DFT results

Crystal, Space group, System, Functional, Remark, Result
SrAgScTe₃, P2₁/m, hole transport, HSE06 + spin-orbit coupling, -, Seebeck coefficient at 300 K (doping 1e+18 per cm³) 393 μV/K; Seebeck coefficient at 300 K (doping 1e+19 per cm³) 206 μV/K; Seebeck coefficient at 300 K (doping 1e+20 per cm³) 78 μV/K; Seebeck coefficient at 300 K (doping 1e+21 per cm³) 26 μV/K
CaCu₂Ge₂, I4/mmm, hole transport, r2SCAN + spin-orbit coupling, "The undoped crystal's own electrons and holes change the coefficient by 10 μV/K or more up to 10²¹ per cm³ at 300 K, up to 10²¹ at 600 K and up to 10²¹ at 900 K, and the second set's often at heavier doping and lower temperature too. Those values hang on the overlap, and on giving electrons and holes the same relaxation time. r2SCAN can close a real gap", Seebeck coefficient at 300 K (doping 1e+18 per cm³) 2 μV/K; Seebeck coefficient at 300 K (doping 1e+19 per cm³) 2 μV/K; Seebeck coefficient at 300 K (doping 1e+20 per cm³) 2 μV/K; Seebeck coefficient at 300 K (doping 1e+21 per cm³) 1 μV/K
CaV2O6, C2/m, electrons, r2SCAN + spin-orbit coupling, "The electrons are so heavy that they may hop rather than move in bands, which the calculation assumes", Seebeck coefficient at 300 K (doping 1e+18 per cm³) -830 μV/K; Seebeck coefficient at 300 K (doping 1e+19 per cm³) -632 μV/K; Seebeck coefficient at 300 K (doping 1e+20 per cm³) -434 μV/K; Seebeck coefficient at 300 K (doping 1e+21 per cm³) -239 μV/K
AgZnPS₄, I-4, negative charge carriers (e⁻), r2SCAN + spin-orbit coupling, -, Seebeck coefficient at 300 K (doping 1e+18 per cm³) -710 μV/K; Seebeck coefficient at 300 K (doping 1e+19 per cm³) -512 μV/K; Seebeck coefficient at 300 K (doping 1e+20 per cm³) -318 μV/K; Seebeck coefficient at 300 K (doping 1e+21 per cm³) -138 μV/K
Cu3AsS4, P-43m, electrons, r2SCAN + spin-orbit coupling, "The undoped crystal's own electrons and holes change the coefficient by 10 μV/K or more up to 10²¹ per cm³ at 300 K, up to 10²¹ at 600 K and up to 10²¹ at 900 K, and the second set's often at heavier doping and lower temperature too. Those values, of which some even have their sign reversed, hang on the overlap, and on giving electrons and holes the same relaxation time. r2SCAN can close a real gap. HSE06 gives these bands no gap", Seebeck coefficient at 300 K (doping 1e+18 per cm³) 22 μV/K; Seebeck coefficient at 300 K (doping 1e+19 per cm³) 22 μV/K; Seebeck coefficient at 300 K (doping 1e+20 per cm³) 22 μV/K; Seebeck coefficient at 300 K (doping 1e+21 per cm³) 18 μV/K
PbSnS₃, Pnma, hole transport, HSE06 + spin-orbit coupling, -, Seebeck coefficient at 300 K (doping 1e+18 per cm³) 520 μV/K; Seebeck coefficient at 300 K (doping 1e+19 per cm³) 324 μV/K; Seebeck coefficient at 300 K (doping 1e+20 per cm³) 140 μV/K; Seebeck coefficient at 300 K (doping 1e+21 per cm³) 21 μV/K
BaLaAgS₃, Cmcm, negative charge carriers (e⁻), HSE06 + spin-orbit coupling, -, Seebeck coefficient at 300 K (doping 1e+18 per cm³) -458 μV/K; Seebeck coefficient at 300 K (doping 1e+19 per cm³) -264 μV/K; Seebeck coefficient at 300 K (doping 1e+20 per cm³) -99 μV/K; Seebeck coefficient at 300 K (doping 1e+21 per cm³) -25 μV/K
BeSnAsP, Cc, electrons, r2SCAN + spin-orbit coupling, "The undoped crystal's own electrons and holes change the coefficient by 10 μV/K or more up to 10¹⁸ per cm³ at 900 K, and the second set's often at heavier doping and lower temperature too. Those values hang on the gap, and on giving electrons and holes the same relaxation time. r2SCAN usually makes a gap too narrow. HSE06 gives these bands a gap of 1.34 eV", Seebeck coefficient at 300 K (doping 1e+18 per cm³) -452 μV/K; Seebeck coefficient at 300 K (doping 1e+19 per cm³) -258 μV/K; Seebeck coefficient at 300 K (doping 1e+20 per cm³) -96 μV/K; Seebeck coefficient at 300 K (doping 1e+21 per cm³) -40 μV/K
weberite-type La3TaO7, Cmcm, holes, HSE06 + spin-orbit coupling, -, Seebeck coefficient at 300 K (doping 1e+18 per cm³) 616 μV/K; Seebeck coefficient at 300 K (doping 1e+19 per cm³) 418 μV/K; Seebeck coefficient at 300 K (doping 1e+20 per cm³) 224 μV/K; Seebeck coefficient at 300 K (doping 1e+21 per cm³) 73 μV/K
Ba2PdTiO6, Fm-3m, holes, HSE06 + spin-orbit coupling, -, Seebeck coefficient at 300 K (doping 1e+18 per cm³) 762 μV/K; Seebeck coefficient at 300 K (doping 1e+19 per cm³) 564 μV/K; Seebeck coefficient at 300 K (doping 1e+20 per cm³) 367 μV/K; Seebeck coefficient at 300 K (doping 1e+21 per cm³) 187 μV/K
As2Te5, C2/m, holes, HSE06 + spin-orbit coupling, -, Seebeck coefficient at 300 K (doping 1e+18 per cm³) 27 μV/K; Seebeck coefficient at 300 K (doping 1e+19 per cm³) 38 μV/K; Seebeck coefficient at 300 K (doping 1e+20 per cm³) 55 μV/K; Seebeck coefficient at 300 K (doping 1e+21 per cm³) 32 μV/K
MgSiAsP, I2₁2₁2₁, hole transport, HSE06 + spin-orbit coupling, -, Seebeck coefficient at 300 K (doping 1e+18 per cm³) 400 μV/K; Seebeck coefficient at 300 K (doping 1e+19 per cm³) 224 μV/K; Seebeck coefficient at 300 K (doping 1e+20 per cm³) 130 μV/K; Seebeck coefficient at 300 K (doping 1e+21 per cm³) 77 μV/K
Ca(HSeO3)2·H2O, P-1, holes, r2SCAN + spin-orbit coupling, "The holes are so heavy that they may hop rather than move in bands, which the calculation assumes", Seebeck coefficient at 300 K (doping 1e+18 per cm³) 734 μV/K; Seebeck coefficient at 300 K (doping 1e+19 per cm³) 536 μV/K; Seebeck coefficient at 300 K (doping 1e+20 per cm³) 337 μV/K; Seebeck coefficient at 300 K (doping 1e+21 per cm³) 135 μV/K
MgCd₄Se₅, R3m, negative charge carriers (e⁻), r2SCAN + spin-orbit coupling, -, Seebeck coefficient at 300 K (doping 1e+18 per cm³) -231 μV/K; Seebeck coefficient at 300 K (doping 1e+19 per cm³) -81 μV/K; Seebeck coefficient at 300 K (doping 1e+20 per cm³) -20 μV/K
In₂GeS, I-42d, hole transport, r2SCAN + spin-orbit coupling, "The undoped crystal's own electrons and holes change the coefficient by 10 μV/K or more up to 10¹⁹ per cm³ at 600 K and up to 10²⁰ at 900 K, and the second set's often at heavier doping and lower temperature too. Those values, of which some even have their sign reversed, hang on the gap, and on giving electrons and holes the same relaxation time. r2SCAN usually makes a gap too narrow. HSE06 gives these bands a gap of 0.70 eV", Seebeck coefficient at 300 K (doping 1e+18 per cm³) 625 μV/K; Seebeck coefficient at 300 K (doping 1e+19 per cm³) 429 μV/K; Seebeck coefficient at 300 K (doping 1e+20 per cm³) 248 μV/K; Seebeck coefficient at 300 K (doping 1e+21 per cm³) 100 μV/K
Ba₃SnO₅, I4/mcm, negative charge carriers (e⁻), HSE06 + spin-orbit coupling, -, Seebeck coefficient at 300 K (doping 1e+18 per cm³) -388 μV/K; Seebeck coefficient at 300 K (doping 1e+19 per cm³) -199 μV/K; Seebeck coefficient at 300 K (doping 1e+20 per cm³) -62 μV/K
CsCl-type IrAl, -, negative charge carriers (e⁻), r2SCAN + spin-orbit coupling, "The undoped crystal's own electrons and holes change the coefficient by 10 μV/K or more up to 10²¹ per cm³ at 300 K, up to 10²¹ at 600 K and up to 10²¹ at 900 K, and the second set's often at heavier doping and lower temperature too. Those values hang on the overlap, and on giving electrons and holes the same relaxation time. HSE06 gives these bands no gap", Seebeck coefficient at 300 K (doping 1e+18 per cm³) -3 μV/K; Seebeck coefficient at 300 K (doping 1e+19 per cm³) -3 μV/K; Seebeck coefficient at 300 K (doping 1e+20 per cm³) -3 μV/K; Seebeck coefficient at 300 K (doping 1e+21 per cm³) -4 μV/K
Hf₂Se₃S, P-3m1, hole transport, r2SCAN + spin-orbit coupling, "The undoped crystal's own electrons and holes change the coefficient by 10 μV/K or more up to 10¹⁹ per cm³ at 900 K, and the second set's often at heavier doping and lower temperature too. Those values hang on the gap, and on giving electrons and holes the same relaxation time. r2SCAN usually makes a gap too narrow. HSE06 gives these bands a gap of 1.05 eV", Seebeck coefficient at 300 K (doping 1e+18 per cm³) 474 μV/K; Seebeck coefficient at 300 K (doping 1e+19 per cm³) 286 μV/K; Seebeck coefficient at 300 K (doping 1e+20 per cm³) 134 μV/K; Seebeck coefficient at 300 K (doping 1e+21 per cm³) 34 μV/K
monoclinic strontium monoaluminate, -, negative charge carriers (e⁻), r2SCAN + spin-orbit coupling, -, Seebeck coefficient at 300 K (doping 1e+18 per cm³) -387 μV/K; Seebeck coefficient at 300 K (doping 1e+19 per cm³) -197 μV/K; Seebeck coefficient at 300 K (doping 1e+20 per cm³) -60 μV/K
HgGa₄As₄S, R3m, hole transport, r2SCAN + spin-orbit coupling, "The undoped crystal's own electrons and holes change the coefficient by 10 μV/K or more up to 10¹⁸ per cm³ at 900 K, and the second set's often at heavier doping and lower temperature too. Those values hang on the gap, and on giving electrons and holes the same relaxation time. r2SCAN usually makes a gap too narrow. HSE06 gives these bands a gap of 1.01 eV", Seebeck coefficient at 300 K (doping 1e+18 per cm³) 351 μV/K; Seebeck coefficient at 300 K (doping 1e+19 per cm³) 186 μV/K; Seebeck coefficient at 300 K (doping 1e+20 per cm³) 85 μV/K; Seebeck coefficient at 300 K (doping 1e+21 per cm³) 39 μV/K
Mo₂Sb₂O₁₁, R-3m, negative charge carriers (e⁻), r2SCAN + spin-orbit coupling, -, Seebeck coefficient at 300 K (doping 1e+18 per cm³) -549 μV/K; Seebeck coefficient at 300 K (doping 1e+19 per cm³) -351 μV/K; Seebeck coefficient at 300 K (doping 1e+20 per cm³) -157 μV/K; Seebeck coefficient at 300 K (doping 1e+21 per cm³) -69 μV/K
Pt₃Si, C2/m, hole transport, r2SCAN + spin-orbit coupling, "The undoped crystal's own electrons and holes change the coefficient by 10 μV/K or more up to 10²¹ per cm³ at 300 K, up to 10²¹ at 600 K and up to 10²¹ at 900 K, and the second set's often at heavier doping and lower temperature too. Those values hang on the overlap, and on giving electrons and holes the same relaxation time", Seebeck coefficient at 300 K (doping 1e+18 per cm³) 7 μV/K; Seebeck coefficient at 300 K (doping 1e+19 per cm³) 8 μV/K; Seebeck coefficient at 300 K (doping 1e+20 per cm³) 11 μV/K; Seebeck coefficient at 300 K (doping 1e+21 per cm³) 30 μV/K
Ba₅Si₈O₂₁, C2/c, hole transport, DFT-HSE06, "The holes are so heavy that they may hop rather than move in bands, which the calculation assumes", Seebeck coefficient at 300 K (doping 1e+18 per cm³) 698 μV/K; Seebeck coefficient at 300 K (doping 1e+19 per cm³) 500 μV/K; Seebeck coefficient at 300 K (doping 1e+20 per cm³) 301 μV/K; Seebeck coefficient at 300 K (doping 1e+21 per cm³) 96 μV/K
ZnCo₂Se₄, Fd-3m, negative charge carriers (e⁻), HSE06 + spin-orbit coupling, -, Seebeck coefficient at 300 K (doping 1e+18 per cm³) -643 μV/K; Seebeck coefficient at 300 K (doping 1e+19 per cm³) -445 μV/K; Seebeck coefficient at 300 K (doping 1e+20 per cm³) -251 μV/K; Seebeck coefficient at 300 K (doping 1e+21 per cm³) -88 μV/K
barium magnesium tetrafluoride (BaMgF₄), Cmc2₁, negative charge carriers (e⁻), HSE06 + spin-orbit coupling, -, Seebeck coefficient at 300 K (doping 1e+18 per cm³) -411 μV/K; Seebeck coefficient at 300 K (doping 1e+19 per cm³) -220 μV/K; Seebeck coefficient at 300 K (doping 1e+20 per cm³) -72 μV/K
Hf₂ZrSe₆, C2/m, negative charge carriers (e⁻), HSE06 + spin-orbit coupling, -, Seebeck coefficient at 300 K (doping 1e+18 per cm³) -530 μV/K; Seebeck coefficient at 300 K (doping 1e+19 per cm³) -334 μV/K; Seebeck coefficient at 300 K (doping 1e+20 per cm³) -154 μV/K; Seebeck coefficient at 300 K (doping 1e+21 per cm³) -38 μV/K
Na₃RhH₆, Pnma, negative charge carriers (e⁻), r2SCAN + spin-orbit coupling, -, Seebeck coefficient at 300 K (doping 1e+18 per cm³) -503 μV/K; Seebeck coefficient at 300 K (doping 1e+19 per cm³) -307 μV/K; Seebeck coefficient at 300 K (doping 1e+20 per cm³) -132 μV/K; Seebeck coefficient at 300 K (doping 1e+21 per cm³) -36 μV/K
ZrF4, P21/c, holes, r2SCAN + spin-orbit coupling, "The holes are so heavy that they may hop rather than move in bands, which the calculation assumes", Seebeck coefficient at 300 K (doping 1e+18 per cm³) 839 μV/K; Seebeck coefficient at 300 K (doping 1e+19 per cm³) 641 μV/K; Seebeck coefficient at 300 K (doping 1e+20 per cm³) 442 μV/K; Seebeck coefficient at 300 K (doping 1e+21 per cm³) 243 μV/K
2H-aluminium nitride, -, hole transport, HSE06 + spin-orbit coupling, -, Seebeck coefficient at 300 K (doping 1e+18 per cm³) 545 μV/K; Seebeck coefficient at 300 K (doping 1e+19 per cm³) 348 μV/K; Seebeck coefficient at 300 K (doping 1e+20 per cm³) 164 μV/K; Seebeck coefficient at 300 K (doping 1e+21 per cm³) 52 μV/K
zinc nitride fluoride (Zn₂NF), Pna2₁, negative charge carriers (e⁻), r2SCAN + spin-orbit coupling, -, Seebeck coefficient at 300 K (doping 1e+18 per cm³) -367 μV/K; Seebeck coefficient at 300 K (doping 1e+19 per cm³) -180 μV/K; Seebeck coefficient at 300 K (doping 1e+20 per cm³) -53 μV/K
tripotassium hydrogen diselenate (K₃HSe₂O₈), C2/c, hole transport, r2SCAN + spin-orbit coupling, "The holes are so heavy that they may hop rather than move in bands, which the calculation assumes", Seebeck coefficient at 300 K (doping 1e+18 per cm³) 692 μV/K; Seebeck coefficient at 300 K (doping 1e+19 per cm³) 494 μV/K; Seebeck coefficient at 300 K (doping 1e+20 per cm³) 297 μV/K; Seebeck coefficient at 300 K (doping 1e+21 per cm³) 116 μV/K
NaP₁₅, P-1, hole transport, r2SCAN + spin-orbit coupling, -, Seebeck coefficient at 300 K (doping 1e+18 per cm³) 671 μV/K; Seebeck coefficient at 300 K (doping 1e+19 per cm³) 472 μV/K; Seebeck coefficient at 300 K (doping 1e+20 per cm³) 275 μV/K; Seebeck coefficient at 300 K (doping 1e+21 per cm³) 81 μV/K